{"compound": "a-InGaZnO4 at a low density of 5.53 g/cm³", "system": "O atom (bonded to 1 Ga and 2 Zn; to 1 In, 1 Ga and 2 Zn without the defect; 2.61 Å from the defect) at an O vacancy holding one H (charge -1; as H on metal; the missing O was bonded to 1 Ga and 2 Zn; nearest metals Ga at 1.8 Å, Zn at 2.1 Å, Zn at 2.6 Å, In at 2.9 Å and Ga at 3.1 Å)", "method": "HSE06 on r2SCAN geometries", "remark": "such values missed their lab check; a learned potential made the glass; the structure isn't a minimum in HSE06; it may ionize in a larger cell; metals trap two of the electrons, and in HSE06 such forms are almost never as stable as charge +1; includes a lasting rearrangement of the glass", "quadrupole coupling C_Q of ¹⁷O [MHz]": 4.44}